Computed values

Ge(100)-(2×1), with one H on each dimer atom, band of the Ge-N stretch of N bonded to two C and Ge (mixed with the symmetric N-C stretch of CH3 bonded to N; one mode per cell) at the reacting site after the step Ge-H* + SiMe3(NMe2) → Ge-NMe2* + SiHMe3, 1.3 nm² cell / rev-vdW-DF2 (remark: the product may have lower forms) / average bond length for the stretching mode: 1.873 angstrom